First-principles data

SrMgFeH6 (F-43m, #216); DFT (PBE) (remark: doubtful); hole effective mass (harmonic mean over directions): 7.669 m_0
In3Al2As2Sb3 (Imm2), +1.5% shear strain between [010] and [100]; DFT (PBE); average distance from each atom to its closest neighbor: 2.686 Å; d_min(As–first shell): 2.567 Å; longest As bond length in the first coordination shell: 2.709 Å
Fe2CO (R-3m), spins alternating (11-20) planes; DFT-LDA; theoretical density: 6.877 g cm⁻³; average distance from each atom to its closest neighbor: 1.919 Å
CoCdZn4O6 (R3, #146); WC; maximum local spin moment: 2.591 Bohr magnetons
WMo3S8 (P63/mmc, #194); TPSS; hole effective mass (harmonic mean over directions): 0.691 m_0
NbWS3Se (P3m1, #156), (0001)-plane biaxial strain: +2%; GFN1-xTB (tight binding); volume per atom: 17.7 Å^3/atom
HfSnS4, sheet, +1.5% uniaxial strain along the shortest lattice vector; DFT (PBEsol); IP: 6.62 eV
InAl2AsSb2 (P3m1, #156); DFT (PBE); E_form: -0.18 eV/atom
Ru6GaSn (P-6m2, #187); SevenNet-l3i5 (machine-learned potential); elastic stiffness constant C44: 10.97 GPa
TaWSe4 (C2/m), -1.5% biaxial strain in the (100) plane; PBE+D3(BJ) (remark: doubtful); electronic density of states near the Fermi level (within about 0.4 eV): 0.458 states/eV per atom
RuNiAl4 (R-3m, #166); MACE-MPA-0 (machine-learned potential); wavenumber of the lowest-lying optical phonon at the Brillouin zone centre (negative if imaginary): 86.00 cm-1
TiCl4 (P2/c); HSE03; theoretical band gap Eg: 3.39 eV
Ru2NbN3 (P-3m1, #164); optB88-vdW; theoretical band gap Eg: 0.00 eV
Sn6C5 (C2/m, #12), shear strain of +4.5% between the [010] and [001] directions; DFT (PBEsol); electronic density of states near the Fermi level (within about 0.4 eV): 0.291 states/eV per atom; energy relative to the unstrained structure: 6.284 meV atom⁻¹; shear stress: 2.885 GPa
GeSb2Se4 (R3m); HSE06 hybrid DFT; theoretical band gap Eg: 0.34 eV
BaSb2O6 (P-31m), -1.2% biaxial strain in the (11-20) plane; HSE06@PBE; theoretical band gap Eg: 4.74 eV